{"formula": "Co at the fcc Rh Σ9 (114)[1-10] symmetric tilt GB", "case": "replacing the least crowded rhodium atom, one solute atom for every 1.23 nm²", "xc": "r2SCAN meta-GGA", "remark": "this method missed its lab check", "segregation energy relative to a substitutional site in bulk Rh (negative = favorable segregation) [eV]": -0.02}